Calculated properties

compound, symmetry, system, method, remark, ΔE_sub [eV]
6R-TaS2, R3m, "Te substituting for S (site 1 of 4), 1 in 16", r²SCAN+D3(BJ), "doubtful: the cells may differ in a second way, such as a distortion that only some of them made, so their differences needn't come from the stated change", 1.38
orthorhombic MgGeN2, Pna21, "Ru substituting for Ge, 1 in 8", LDA, doubtful: it includes the strain energy of another functional's geometry, 3.70
Ta5Mo3, I4mm, "Zr substituting for Ta (site 1 of 4), 1 in 20", TM, doubtful: it includes the strain energy of another functional's geometry, 0.63
Ag6InAl, P4/mmm, "Pt substituting for Ag (next to 8 Ag, 2 Al and 2 In), 1 in 24", r²SCAN+SOC, doubtful: it includes the strain energy of another functional's geometry, -0.85